Simulation summary

Q: What does harmonic transition-state theory on RPBE//rev-vdW-DF2 give for Si₂* → 2 Si* on Mo(321)?
A: The log10 of the reverse reaction rate per site in s⁻¹ at unit coverages and 300 °C is 8.4.

Task: estimate the harmonic transition-state theory on RPBE//rev-vdW-DF2 result for the reaction Ru(dmbd)(CO)3* → Ru(CO)3* + dmbd* on Ru(0001) (dmbd: 2,3-dimethylbutadiene) (remark: the path may rise further; only an estimate, as no saddle converged).
Answer: log10 of the reverse reaction rate per site in s⁻¹ at unit coverages and 300 °C -1.5 and log10 of the probability of reaction per surface impingement from the gas at 300 °C -8.0